Y6Cu4AgAu (space group No. 139) was studied in GAM, where its calculated band gap equals 0.00 eV.

Within hybrid DFT (HSE06), Ir2Sn2SeS (space group Pc) is found to have a calculated band gap of 1.07 eV.

Within evGW@r²SCAN, Rb2TaSBr5 (space group No. 107) (constrained to the Cs2TaSBr5 lattice) is found to have a calculated band gap of 5.03 eV.

TaMo3 (space group No. 71) was studied in BEEF-vdW, where its calculated band gap equals 0.00 eV.

BaLa2O4 (space group Cmcm) was studied in hybrid DFT (HSE06), where its calculated band gap equals 4.07 eV.

Within PBEsol+DMFT, RuNi2Pt2Pd (space group No. 123) (ε_biax = +2% in the (001) plane, all other strains zero) is found to have a calculated band gap of 0.00 eV.

Within DFT (PBEsol), Zr2GaB (space group No. 166) (ε_biax = +1% in the (11-20) plane, all other strains zero) is found to have a calculated band gap of 0.00 eV.

mu-Nb7Co6 was studied in DFT (PBEsol), where its calculated band gap equals 0.00 eV.

Within PBEsol+DMFT, Ca2RuO4 (dicalcium ruthenate) (space group No. 64) is found to have a calculated band gap of 0.00 eV.

Ca2Ag8BiSb (space group No. 115) (+2.25% shear, axes [100] and [001]) was studied in DFT-LDA, where its calculated band gap equals 0.00 eV.

CsSe3 (space group No. 2) (+2.4% strain along [001], no Poisson relaxation) was studied in hybrid DFT (HSE06), where its calculated band gap equals 1.82 eV.

Within DFT (PBEsol), Mg2Pb3S3Se2 (space group Imm2) (-1% biaxial strain in the (001) plane) is found to have a calculated band gap of 0.42 eV.

Within r²SCAN+rVV10, MnPt2Se6 (space group No. 12) (magnetic moments reversed on every other (001) plane) is found to have a calculated band gap of 0.23 eV.

Within hybrid DFT (HSE06), Pt4AgPdPb2 (space group C2/m) (on the lattice of Pt4AgPdGe2) is found to have a calculated band gap of 0.00 eV.

Within DFT (PBEsol), SrBiFeNbO6 (space group No. 146) ((0001) biaxial strain, ε = -1.5%) is found to have a calculated band gap of 0.00 eV.

MnPtSn (space group No. 216) (constrained to the UPtSn lattice) was studied in PBEsol+DMFT, where its calculated band gap equals 0.00 eV.

Within r²SCAN+D3(BJ), H2InCl5 (space group No. 1) is found to have a calculated band gap of 3.99 eV.

Within rev-vdW-DF2, LaFCl2 (space group No. 194) ((0001) biaxial strain, ε = +1.6%) (remark: doubtful: two programs disagree under rev-vdW-DF2) is found to have a calculated band gap of 4.22 eV.

Within hybrid DFT (HSE06), LiBi2NbO6 (space group No. 146) is found to have a calculated band gap of 4.37 eV.

Within DFT (r2SCAN), Ir3SiO8 (space group No. 71) is found to have a calculated band gap of 0.00 eV.

Within PBE0, C4H6N2O4 (space group No. 2) (external pressure of 1 GPa) is found to have a calculated band gap of 5.39 eV.

HfSnS4 (space group C2/m) was studied in HSE06+D3(BJ), where its calculated band gap equals 1.04 eV.

Within HISS, Ag2ZnSi2 (space group No. 12) is found to have a calculated band gap of 0.00 eV.

Within DFT (PBEsol), TaOsAgO6 (space group No. 149) ((0001) biaxial strain, ε = -2%) is found to have a calculated band gap of 0.00 eV.

Within DFT (PBEsol), IrRuZnGa (space group No. 216) (ε_biax = +2% in the (110) plane, all other strains zero) is found to have a calculated band gap of 0.00 eV.

Within OFR2, Ge (space group Pm-3n) is found to have a calculated band gap of 0.00 eV.

Within HSE06+D3, C14H18Cu2Cl4N2 (space group C2/m) (on the lattice of C14H18Au2Cl4N2) is found to have a calculated band gap of 1.49 eV.

Within LAK, Sb4GaAs5 (space group No. 82) is found to have a calculated band gap of 0.21 eV.

Within GW (G0W0@PBEsol), C6H2Br2N2O (space group No. 19) (external pressure of 4 GPa) is found to have a calculated band gap of 3.43 eV.

CrGaB2O6 (space group No. 148) (magnetic ordering: UUD) was studied in DSH, where its calculated band gap equals 7.54 eV.

Within r²SCAN+rVV10, HfZrSeS5 (space group No. 6) is found to have a calculated band gap of 1.25 eV.

LiBa2RuO6 (space group No. 225) was studied in hybrid DFT (HSE06), where its calculated band gap equals 0.00 eV.